crystal  space group  case  functional  calculated bandgap energy [eV]
TeSe3O  P1  at 2 GPa  DFT-r2SCAN  1.05
ScMnNS  P4/mmm  -  DFT-HSE06  0.00
Bi8Te3  R-3m  at 6 GPa  DFT-r2SCAN  0.00
monoclinic potassium rubidium gold bromide (KRb5Au2Br4)  C2/m, No. 12  -  DD-PBE0+SOC  5.02
Ga2TeSe4  I4/m  +1% uniaxial strain along [001]  CAM-B3LYP  4.82
tetragonal cesium zinc arsenide (CsZn4As3)  P4/mmm, No. 123  -  DFT-HSE06  0.60
monoclinic C10H6B2F4N4  C2/m, No. 12  at p = 4 GPa  r²SCAN+D3(BJ)  3.77
monoclinic cesium rubidium thallium iodide (Cs2RbTl3I6)  C2/m, No. 12  -  PBE0  4.55
orthorhombic Al4N2AsSb  Pmm2, No. 25  -  DFT-r2SCAN  0.00
monoclinic gallium telluride (Ga3Te4)  C2/m, No. 12  -  DFT-HSE06  0.00
orthorhombic GeIn2S2Te2  Pmm2, No. 25  at p = 0.5 GPa  DFT-HSE06  0.00
hexagonal intermetallic SrAuBi  P-6m2, No. 187  -  rSCAN  0.00
orthorhombic CuC2N3  Cmcm, No. 63  +2.4% shear deformation between [001] and [100]  DD-RSH-CAM  4.59
tetragonal hafnium gallium germanide (Hf6Ga2Ge)  P4/mmm, No. 123  -  DFT (LDA)  0.00
orthorhombic intermetallic Mo2PtCo5  Amm2, No. 38  -  DFT-r2SCAN  0.00
monoclinic Mg2Cd4Se4TeS  Cm, No. 8  -  DFT (LDA)  0.97